DFT results

Formula, Symmetry, Method, Mean atomic volume [Å³/atom]
Ta3Nb2Rh, "P4/mmm, #123", SevenNet-l3i5 (machine-learned potential), 18